First-principles data

PET-OMAD-S (machine-learned potential) gives TiCuAl6 (P4/mmm) a K$_0$ of 91 GPa.

PBEsol+D3(BJ) gives In$_3$Al$_4$P$_7$ (R3m, No. 160) a theoretical direct band gap of 1.893 eV.

DD-r2SCANH predicts that lithium zinc phosphate (LiZnPO$_4$) (I-4, No. 82) has a theoretical E$_g$ of 8.7 eV.

MS1 predicts that Al$_5$InAs$_6$ (P-31m, No. 162) has a formation enthalpy of -0.2 eV/atom.

DFT-r2SCAN gives InGaO$_3$ (R3c, No. 161) (+1.5% biaxial strain in the (0001) plane) a wavenumber of the lowest-lying optical phonon at the Brillouin zone centre (negative if imaginary) of 135.6 cm⁻¹, a directionally averaged lattice thermal conductivity κ$_L$ at 300 K of 8.385 W/(m·K), an in-plane (⊥ c) lattice thermal conductivity at 300 K of 8.246 W/(m·K), a κ$_L$,c(300 K) of 8.662 W/(m·K) and an orientation-averaged phonon thermal conductivity at 300 K for isotopically pure material of 8.403 W/(m·K).

PBEsol+SOC gives Al$_2$B$_3$P$_5$ (Imm2, No. 44) (remark: doubtful: the gap is so narrow that the bands may be crossed or inverted) a theoretical E$_g$ of 0.1 eV.

PET-MAD-S 1.6+D3(BJ) (machine-learned potential) predicts that nitrosyl chloride (NOCl) (P2$_1$/c, No. 14) (at 4 GPa) has a wavenumber of the lowest-lying optical phonon at the Brillouin zone centre (negative if imaginary) of 71.64 cm⁻¹.

DFT-r2SCAN gives Zr$_3$N$_2$ (R-3m, No. 166) (at 1.5 GPa) a unit-cell edge length a of 3.256 Å, a unit-cell edge length c of 23.60 Å, a calculated density of 6.936 g/cc, an average nearest-neighbor distance of 2.292 Å, a smallest first-neighbour distance of zirconium of 2.286 Å and a maximum first-shell bond length around zirconium of 2.300 Å.